{"compound": "Ti substituting for Si at the asymmetric 82° grain boundary (-1 3 -2)/(-1 0 1) in C54 TiSi2", "system": "lowest arrangement found, 4.97 antisite atoms per nm², with a the shortest axis and c the longest", "method": "RPBE", "remark": "not checked against measurements; a lower structure may exist", "avg. segregation energy per anti-site atom (ref. substitutional site in bulk TiSi2, negative = attractive) [eV]": -1.22}